Calculated properties

At the PBEsol + Kubo-Greenwood level, randomly distributed Al vacancies in AlNi3 in Pm-3m, cubic (defect site fraction 5.8/100 overall, 23% on Al sites, FM initial guess, static ions, mean over x, y and z) (remark: spin-orbit coupling, which is left out, would probably raise it; any ferromagnetism of this host is weak, and may not be real) shows a single-spin-channel residual resistivity ρ_0 (spin parallel to the initial magnetisation) of 59 μΩ·cm and a single-spin-channel residual resistivity ρ_0 (spin antiparallel to the initial magnetisation) of 59 μΩ·cm.

According to r²SCAN+rVV10, an adsorbed Si monomer on ML 1T-PtSe2 (remark: the program warned about an electronic state) has a d_TS(ad–Se), shortest, lowest-barrier hop of 2.45 Å, an elevation above the unadsorbed surface's outermost atom at the activated state of the easiest hop of 1.71 Å, a Bader charge at the saddle point of the lowest-barrier hop of 0.68 e and a size of the adatom's Hirshfeld spin moment at the activated state of the easiest hop of 0.22 Bohr magnetons.

At the LAK on r²SCAN geometries level, the nearest metal to an H on metal at an O vacancy holding one H (charge +1) in In-Ga-Zn oxide (amorphous, 2:1:3 metal atomic ratio) (remark: such values missed their lab check; a learned potential made the glass) shows a gallium-71 quadrupolar coupling magnitude C_Q averaged across 4 sites where the atom is gallium of 17.2 MHz, a ⁷¹Ga nuclear quadrupole coupling constant C_Q (smallest absolute value, 4 sites with Ga in that position) of 9.4 MHz, a greatest absolute value of e²qQ/h (C_Q) for ⁷¹Ga among 4 such sites occupied by gallium of 27.7 MHz and a 1σ variability of the ⁷¹Ga QCC magnitude (C_Q) among 4 Ga sites of 7.8 MHz.

At the transition-state theory on rev-vdW-DF2 with r²SCAN+rVV10's prefactor level, a single Ge adatom on bare TiC(100) (remark: the same calculation in r2SCAN+rVV10 missed its lab check on barriers; only a scale, as the barrier is under 3 kT) shows an adatom hop rate per path along the easy diffusion direction at 400 °C of 1.2e+11 s⁻¹.

According to ωB97X-D3(BJ), the transition state for the oxidative addition reaction Pt(CH2CHCH2)2 + CH4 → PtH(CH2CHCH2)2(CH3) in the gas phase (singlet reaction channel) has an unsigned imaginary frequency ν_i of 893 cm⁻¹ and a Hirshfeld fragment charge (first reactant) of 0.07 e.

At the binary-encounter-Bethe (BEB) theory on Hartree-Fock orbitals with an ωB97M-V threshold level, gaseous SiF3(OCH2CF3) (name: trifluoro(2,2,2-trifluoroethoxy)silane) (remark: this method missed its lab check) shows a total electron-impact ionization cross section at the peak of 11.8 Å².

According to r²SCAN+rVV10, one H2 molecule in Si-rich hydrogenated amorphous silicon nitride (a-SiN:H, 13 at.% H, Si52N56H16 supercell) (static geometry at the minimum-energy site of one simulation cell, centre 2.09 Å from the closest atom of the guest-free glass, closest contact H···H = 2.10 Å) (remark: the glass is a bond-switching model) has a net Bader charge on the molecule of -0.02 e, a separation of the bonded atoms in the molecule of 0.744 Å, a max. glass-atom displacement of 0.10 Å and a glass-network distortion energy ΔE_dist of 0.01 eV.

At the LAK on r²SCAN geometries level, an H atom (neighbours Ga at 1.70 Å (which has 4 O), In at 1.99 Å (5 O); nearest O at 2.50 and 2.50 Å) at an O vacancy holding one H (charge -1; as H on metal; the missing O was bonded to 3 In and 1 Ga; nearest metals Ga at 1.8 Å, In at 2.2 Å, In at 2.4 Å, In at 2.7 Å and Ga at 2.8 Å) in amorphous InGaO_x (In/Ga = 1/2) (remark: such values missed their lab check, which had only other elements; a learned potential made the glass; metals trap two of the electrons, and in HSE06 such forms are almost never as stable as charge +1; includes a lasting rearrangement of the glass) shows a ²H NMR quadrupolar coupling parameter C_Q of 0.071 MHz and an EFG asymmetry parameter η of 0.07.

According to HSE06 hybrid DFT, Si dangling bond back-bonded to two Si and one O near the HfSiO4/Si(001) interface (0.7 Å into the Si from interface 1, the upper (001) face of Si against HfSiO4, total charge 0, reaction: Si• + H2O → Si-OH + H) (remark: one path at one site in one model; the start was held apart, and is no minimum; the released atom ends up bonded, not free; the path dips below its start; not checked against measurements) has a reaction energy ΔE_r (E_FS − E_IS) of -0.69 eV.

According to HSE06 on r²SCAN geometries, a Ga atom (bonded to 4 O; 3.68 Å from the defect) at interstitial H (charge -1; as H on metal; nearest metals Ga at 1.5 Å, In at 2.3 Å, Ga at 2.3 Å, Ga at 3.5 Å and Ga at 3.5 Å) in amorphous InGaO_x (In/Ga = 1/5) (remark: such values missed their lab check; a learned potential made the glass; usually not the lowest form at this charge; includes a lasting rearrangement of the glass) has a C_Q (e²qQ/h) of ⁷¹Ga of 20.6 MHz.

According to PBE0-D3(BJ)/SMD//B3LYP-D4 with no outer waters, [Ti(H2O)6]³⁺ + C2H4O7P2⁴⁻ ⇌ [Ti(C2H5O7P2)(OH)(H2O)3]⁻ + 2 H2O (aq) (ligand, in any protonation state: 1-hydroxyethane-1,1-diphosphonate) (remark: the same calculation in ωB97M-V/SMD missed its lab check; the method's mean absolute error on like measurements is 10.0 log units) has a log₁₀ K_bind (25 °C) of 53.1.

At the r²SCAN+rVV10 level, the reaction O-Zr(C5H5)(NMe2)2* + NH3 → O-Zr(NH2)(NMe2)2* + CpH (co-reactant's ligand exchange; following O-H* + ZrCp(NMe2)3 → O-Zr(C5H5)(NMe2)2* + HNMe2; the grafted Zr is bonded to one O of the surface) on α-cristobalite SiO2(101) with a single-silanol surface concentration of 4.9 × 10¹⁴ cm⁻² (cell area 1.63 nm²) shows a highest occupied level of the slab relative to the vacuum level before the reaction of -5.35 eV, a lowest unoccupied energy level of the starting slab with respect to vacuum of -1.30 eV, an out-of-plane dipole moment change per cell from the starting surface to the transition state (outward positive) of -0.32 e Å and a Hirshfeld charge on the reacting Zr atom in the transition state of 1.00 e.